Calculated properties

tetragonal Ag1 Bi1 La2 [P4/mmm, no. 123] by r2SCAN+rVV10 -> wavelength (dip in reflectance) 500 nm, reflectance (dip in reflectance) 40 %
C13H15CdI2N5 [P-1] by r2SCAN+rVV10 -> energy above hull 199 meV/atom, cohesive energy 4.63 eV/atom, density 2.39 g/cm³, formation energy with spin-orbit coupling -0.083 eV/atom
tetragonal Ac2 H5 [I41/amd, no. 141] by DFT-r2SCAN -> interband ε2 (0.5 eV) 14, interband ε2 (0.75 eV) 1.5, interband ε2 (1 eV) 0.83, interband ε2 (1.25 eV) 2.6, interband ε2 (1.5 eV) 4.3, interband ε2 (2 eV) 6.2
Sc2MnInC [P4/mmm] by DFT-r2SCAN -> electrons per atom (filled shells, Sc 3d) 1.8, band centre from the Fermi level (filled shells, Sc 3d) -2.17 eV, electrons per atom (filled shells, Mn 3d) 5.5, band centre from the Fermi level (filled shells, Mn 3d) -3.12 eV, electrons per atom (filled shells, In 5s) 1.3, band centre from the Fermi level (filled shells, In 5s) -6.05 eV
NiIrPt [P4mm] by DFT-r2SCAN -> shear modulus 133 GPa, Young's modulus 342 GPa, Poisson ratio 0.29, density 18.3 g/cm³, hydrostatic bulk modulus 265 GPa, universal anisotropy index 0.29
orthorhombic Al1 Sc1 Y1 [Cmcm, no. 63] by DFT-r2SCAN -> bulk modulus 63 GPa
tetragonal Al1 C1 Mn1 Y2 [P4/mmm, no. 123] by DFT-r2SCAN -> volume 19.4 Å³/atom
triclinic C26H10F2N4S2 [P-1, no. 2] by r2SCAN+rVV10 -> elastic constant (C45) 2.7 GPa, elastic constant (C46) -1.5 GPa, elastic constant (C56) -1.9 GPa